{"compound": "amorphous Ga-Zn oxide (Ga:Zn = 5:1)", "system": "O atom (bonded to 3 Ga at 1.84 to 2.02 Å), defect-free, quenched sample 5", "method": "LAK on r²SCAN geometries", "remark": "such values missed their lab check; a learned potential made the glass", "¹⁷O quadrupole coupling C_Q (eQV_zz/h) [MHz]": 4.16}